Simulation summary

| compound | case | theory | remark | energy of the transition state relative to the gas-phase reactant [eV] |
|---|---|---|---|---|
| CH3OH* dissociation to CH3* + OH* on Mo(321) with 1.8 acac/nm² preadsorbed | 1.67 nm² cell, acac: acetylacetonate | optB88-vdW//rev-vdW-DF2 | the same calculation in rev-vdW-DF2 missed its lab check on clean surfaces' barriers; the layer has a lower arrangement that the search missed; the program warned about an electronic state; any barrier to entering the layer is left out | -0.34 |
| reaction Ru(C2H5)Cp(CO)2* → Ru(C2H5)(CO)2* + (Cp)* on Ru(10-15) precovered with 4.1 C2H5 per nm² | 1.69 nm² cell | r2SCAN+rVV10//rev-vdW-DF2 | the same calculation in rev-vdW-DF2 missed its lab check on clean surfaces' barriers; the barrier may be far too high, as the path may not begin at the reactant's lowest pose; the saddle has no imaginary mode on a rigid slab; any barrier to entering the layer is left out; DFT didn't follow the whole path | -1.29 |
| the reaction HCHO* → HCO* + H* on Rh(111) precovered with 1.9 acac per nm² | 1.57 nm² cell, acac: acetylacetonate | RPBE//rev-vdW-DF2 | any barrier to entering the layer is left out | -0.07 |
| reaction Ir(cod)(Cp)* → Ir(cyclo[CCH2CH2CHCHCH2CH2CH])(Cp)* + H* on Ir(111) precovered with 7.4 O per nm² | 1.61 nm² cell, cod: 1,5-cyclooctadiene | rev-vdW-DF2 | this method missed its lab check on clean surfaces' barriers; the barrier may be too high, as the path starts above the reactants' lowest state; any barrier to entering the layer is left out | -0.06 |